{"compound": "Ti₂CS₂", "space_group": "I4/mmm, No. 139", "method": "DFT (r2SCAN)", "N(E) within ~0.2 eV of E_F [states/eV per atom]": 0.235}
{"compound": "Ni₂PI", "space_group": "Pmn2₁, No. 31", "method": "WC", "N(E) within ~0.2 eV of E_F [states/eV per atom]": 0.598}
{"compound": "ErZn5", "space_group": "P6/mmm", "method": "DFT-PBEsol", "remark": "doubtful", "N(E) within ~0.2 eV of E_F [states/eV per atom]": 2.959}
{"compound": "RuCo₃Si₄", "space_group": "R3, No. 146", "method": "DFT (LDA)", "N(E) within ~0.2 eV of E_F [states/eV per atom]": 0.730, "maximum spin magnetic moment on a single atom [μ_B]": 0.000}
{"compound": "W₂SbP₂", "space_group": "P6₃/mmc, No. 194", "system": "at the lattice parameters of Cr₂SbP₂", "method": "vdW-DF2", "N(E) within ~0.2 eV of E_F [states/eV per atom]": 0.482}
{"compound": "Al₂CuAgNi₂", "space_group": "Amm2, No. 38", "system": "+1.2% (001) biaxial strain", "method": "DFT-PBE", "N(E) within ~0.2 eV of E_F [states/eV per atom]": 0.386}
{"compound": "Ag3Hg", "space_group": "Pm-3m", "method": "revPBE", "N(E) within ~0.2 eV of E_F [states/eV per atom]": 0.263, "average v_F [10⁵ m/s]": 13.36, "Hill shear modulus [GPa]": 26.91, "Hill Young's modulus E_H [GPa]": 73.28, "c11 [GPa]": 105.2, "c12 [GPa]": 79.98}
{"compound": "Ga₂RuLi", "space_group": "Fm-3m, No. 225", "method": "DFT (r2SCAN)", "N(E) within ~0.2 eV of E_F [states/eV per atom]": 0.407, "average v_F [10⁵ m/s]": 7.250}
{"compound": "IrGe", "space_group": "Pnma, No. 62", "system": "-1% (001) biaxial strain", "method": "TPSS", "N(E) within ~0.2 eV of E_F [states/eV per atom]": 0.522, "strain energy [meV per atom]": 2.411, "mean in-plane stress σ_∥ (positive = tensile) [GPa]": -2.637}
{"compound": "InBSb₂", "space_group": "R3m, No. 160", "system": "3 GPa", "method": "optB88-vdW", "N(E) within ~0.2 eV of E_F [states/eV per atom]": 0.215, "average v_F [10⁵ m/s]": 4.608}
{"compound": "NbVO4", "space_group": "Cmmm", "system": "+0.75% uniaxial strain along [001]", "method": "WC", "N(E) within ~0.2 eV of E_F [states/eV per atom]": 0.617, "spin polarization near the Fermi level [%]": 89.12, "maximum spin magnetic moment on a single atom [μ_B]": 1.658}
{"compound": "Ni₅PtFe₂Mn₂", "space_group": "P4mm, No. 99", "system": "+1% uniaxial deformation along [001]", "method": "RPBE", "N(E) within ~0.2 eV of E_F [states/eV per atom]": 0.973, "spin polarization near the Fermi level [%]": -46.51, "maximum spin magnetic moment on a single atom [μ_B]": 3.467}
{"compound": "Ag", "space_group": "Fm-3m", "method": "DFT-PBEsol", "N(E) within ~0.2 eV of E_F [states/eV per atom]": 0.263, "average v_F [10⁵ m/s]": 14.19, "Hill shear modulus [GPa]": 35.40, "Hill Young's modulus E_H [GPa]": 96.60, "c11 [GPa]": 143.9, "c12 [GPa]": 106.2, "experiment": "shear modulus 28 GPa (approximate), Young's modulus 80 GPa (fcc, 293 K), C11 124 GPa (single crystal, 300 K), C12 93.7 GPa (single crystal, 298 K)"}
{"compound": "rock-salt titanium nitride", "space_group": "Fm-3m, No. 225", "method": "PW91", "N(E) within ~0.2 eV of E_F [states/eV per atom]": 0.410, "average v_F [10⁵ m/s]": 7.209}
{"compound": "Ru₂NbTi", "space_group": "P4/mmm, No. 123", "system": "-0.75% uniaxial deformation along [110]", "method": "DFT-PBEsol", "N(E) within ~0.2 eV of E_F [states/eV per atom]": 0.760, "average v_F [10⁵ m/s]": 3.578, "strain energy [meV per atom]": 0.741, "stress along the uniaxial loading direction (positive for tension) [GPa]": -1.769}
{"compound": "Bi₂Te", "space_group": "P4/nmm, No. 129", "method": "rev-vdW-DF2", "N(E) within ~0.2 eV of E_F [states/eV per atom]": 0.627}
{"compound": "SnCuAg", "space_group": "I4/mmm, No. 139", "method": "DFT (r2SCAN)", "N(E) within ~0.2 eV of E_F [states/eV per atom]": 0.321}
{"compound": "InAlAsSb", "space_group": "R3m", "system": "on the lattice of GaAlAsSb", "method": "DFT-PBEsol", "N(E) within ~0.2 eV of E_F [states/eV per atom]": 0.051}
{"compound": "SnNbS₄", "system": "two-dimensional (2D) nanosheet, in-plane uniaxial ε = +1.5%, ⊥ shortest lattice translation, other dimensions kept constant", "method": "DFT (LDA)", "N(E) within ~0.2 eV of E_F [states/eV per atom]": 0.446, "strain energy [meV per atom]": 1.859, "uniaxial membrane stress (negative in compression) [N/m]": 1.084}
{"compound": "ZrHf₂Dy", "space_group": "Pmm2, No. 25", "method": "DFT-PBEsol", "N(E) within ~0.2 eV of E_F [states/eV per atom]": 2.390, "average v_F [10⁵ m/s]": 1.036, "spin polarization near the Fermi level [%]": -63.18, "maximum spin magnetic moment on a single atom [μ_B]": 4.720}
{"compound": "Ir2PtNiSi4", "space_group": "Pm", "system": "-3% biaxial strain in the (100) plane, other dimensions held", "method": "AM05", "N(E) within ~0.2 eV of E_F [states/eV per atom]": 0.242, "strain energy [meV per atom]": 41.51, "mean in-plane stress σ_∥ (positive = tensile) [GPa]": -17.25}
{"compound": "MoNb", "space_group": "Cmmm, No. 65", "system": "[010], [100] shear strain component = +2.25%", "method": "TPSS", "N(E) within ~0.2 eV of E_F [states/eV per atom]": 0.639, "average v_F [10⁵ m/s]": 7.437}
{"compound": "WReS2Se2", "space_group": "P-6m2", "system": "-0.8% biaxial strain in the (11-20) plane", "method": "DFT (LDA)", "N(E) within ~0.2 eV of E_F [states/eV per atom]": 0.369}
{"compound": "BAl2N2As", "space_group": "I-4m2", "method": "rev-vdW-DF2", "N(E) within ~0.2 eV of E_F [states/eV per atom]": 0.265}